Simulation summary

PbAg2SiSTe3 [Cm] by hybrid DFT (HSE06) => theoretical lowest direct bandgap 1.809 eV
Li2MgZnN2 [R3m] by WC => theoretical lowest direct bandgap 1.406 eV
Nb2O9Pb3Sr [P-3m1], same cell size and shape as Ba3SrNb2O9 by DD-RSH-CAM => theoretical lowest direct bandgap 4.808 eV
ordered Si0.5Sn0.5O2 [P21/c] by TM => theoretical lowest direct bandgap 2.244 eV